Calculations on the transition state of the gas-phase protolysis SiCl4 + N2H4 → SiCl3NHNH2 + HCl (singlet path) with ωB97X-D3(BJ) yield a r_Si–Cl (breaking bond) of 2.97 Å, a Mayer bond order of the breaking Si–Cl bond of 0.26, a r_H–N (breaking bond) of 1.10 Å, a Mayer bond order of the breaking H–N bond of 0.71, a forming Si–N bond length of 1.83 Å and a Mayer bond order of the forming Si-N bond of 1.01.
Calculations on the activated complex through which WCl5 and Si2H6 exchange ligands in the gas phase to form WHCl4 and SiH3SiH2Cl (on the doublet surface) with ωB97X-D3(BJ) yield a forming Si–Cl bond length of 2.36 Å and a Mayer bond order of the forming Si-Cl bond of 0.61.
With ωB97X-D3(BJ), we obtain for the gas-phase reaction SiH2Cl2 + HI → SiH2ClI + HCl a length of the first reactant's silicon–chlorine bond undergoing reaction of 2.04 Å, a MBO of the reacting Si–Cl bond in reactant 1 of 1.18, a Si Hirshfeld charge (first reactant) of 0.35 e, a bond distance d(H–I) (reactant 2, reacting bond) of 1.61 Å and a Mayer bond order (MBO) of the reactive H–I bond in the second reactant of 0.99.
With ωB97X-D3(BJ), we obtain for the gas-phase silylation TS for YCl3 + Si2H6 → Y(SiH3)Cl2 + SiH3Cl (on the S = 0 spin surface) a forming Si–Cl bond length of 2.22 Å and a Mayer bond order of the forming Si-Cl bond of 0.77.
With ωB97X-D3(BJ), we obtain for the transition state of the gas-phase reaction HCl + cyclo[OSiH2OSiH2] → HOSiH2OSiH2Cl (singlet path; second reactant: a molecular model of a siloxane ring of two Si; surface modeled: silica) a forming Si–Cl bond length of 2.58 Å and a Mayer bond order of the forming Si-Cl bond of 0.48.
Calculations on the gas-phase RuCl2(CO)3···Si2H6 adduct formed prior to ligand exchange to RuHCl(CO)3 and SiH3SiH2Cl (multiplicity: singlet) with ωB97X-D3(BJ) yield a d(Si–Cl) for the bond formed by the reaction of 3.01 Å and a Si-Cl MBO (bond formed on reaction) of 0.10.
With ωB97X-D3(BJ), we obtain for the gas-phase protolysis Si(CH3)3(N(CH3)2) + HCl → SiCl(CH3)2(N(CH3)2) + CH4 a r(Si–Cl) for the bond formed in the first product of 2.09 Å, a Mayer's bond order for the new silicon-chlorine bond in the first-listed product of 1.10, a q_Si (Hirshfeld, product 1) of 0.40 e, a length of the newly formed H–C bond in the second product of 1.10 Å and a second-product Mayer bond order for the newly created H–C bond of 1.00.
With ωB97X-D3(BJ), we obtain for the product complex of the gas-phase reaction MoCl5 + SiH(NH2)3 → MoHCl4 + SiCl(NH2)3 (doublet; second reactant: a molecular model of a hydride on nitride; surface modeled: silicon nitride) a d(Si–Cl) for the bond formed by the reaction of 2.05 Å and a Si-Cl MBO (bond formed on reaction) of 1.17.
With ωB97X-D3(BJ), we obtain for the SiH2Cl + CH3Cl abstraction channel of the gas-phase SiH2Cl2 + CH3 reaction a length of the first reactant's silicon–chlorine bond undergoing reaction of 2.04 Å, a MBO of the reacting Si–Cl bond in reactant 1 of 1.18 and a Si Hirshfeld charge (first reactant) of 0.35 e.
Calculations on the activated complex through which RhCl(PF3)2 and SiH2Cl2 exchange ligands in the gas phase to form RhH(PF3)2 and SiHCl3 (singlet PES, step 1/2) with ωB97X-D3(BJ) yield a d(Si–Cl) for the bond formed by the reaction of 3.01 Å and a Si-Cl MBO (bond formed on reaction) of 0.13.
With ωB97X-D3(BJ), we obtain for the transition state of the gas-phase ligand exchange MoCl5 + SiH3N(CH3)2 → Mo(N(CH3)2)Cl4 + SiH3Cl (on the doublet surface) a forming Si–Cl bond length of 2.25 Å and a Mayer bond order of the forming Si-Cl bond of 0.70.
With PBE0-D3(BJ), we obtain for gaseous SiBr2Cl2 a d_Si-Cl of 2.03 Å and a d_Si-Br of 2.19 Å.